Simulation summary

We ran DFT (r2SCAN) on the (11-1) face of K2Cu2HfSe4 (C2/m, no. 12) (remark: perhaps lowered by a distortion) and found that its surface energy per unit area is 0.3 J m⁻².
We ran DFT (r2SCAN) on the (211) face of brownmillerite Sr2In2O5 (Ima2, no. 46) and found that its surface energy per unit area is 1.2 J m⁻².
We ran DFT (r2SCAN) on the (11-20) face of HfTi2 (P6/mmm, no. 191) and found that its surface energy per unit area is 2.1 J m⁻².
When the (110) face of KBa4Sb3O (I4/mcm, no. 140) is calculated with r²SCAN+rVV10, the surface energy per unit area is 0.7 J m⁻².
When the (10-12) surface of Mg2ZnAs2 (P3m1) is calculated with r²SCAN+rVV10, the surface energy per unit area is 0.8 J m⁻².
When the (110) face of CsCl-type SrTe is calculated with r²SCAN+rVV10, the surface energy per unit area is 0.5 J m⁻².
We ran DFT (r2SCAN) on the (001) face of HfZr4C4 (I4/m, no. 87) and found that its surface energy per unit area is 1.7 J m⁻².
When the (104) surface of LaMn2Ge2 (I4/mmm) is calculated with DFT (r2SCAN), the surface energy per unit area is 1.1 J m⁻².
We ran DFT (r2SCAN) on the (100) face of MgCdBr4 (C2/m, no. 12) and found that its surface energy per unit area is 0.0 J m⁻².
When the (0001) surface of La2Ir7 (R-3m) is calculated with DFT (r2SCAN), the surface energy per unit area is 1.7 J m⁻².
We ran DFT (r2SCAN) on the (11-24) face of KGaGe (P6_3/mmc, no. 194) and found that its surface energy per unit area is 0.6 J m⁻².
We ran DFT (r2SCAN) on the (01-12) face of PtAlO2 (R-3m, no. 166) and found that its surface energy per unit area is 1.5 J m⁻².